Simulation summary

According to HSE06+D3, Bi3SbS2Se2Te2 [No. 6] has an energy of mixing from Sb2SSeTe and Bi2SSeTe in the P21/m structure of 9.774 meV/atom.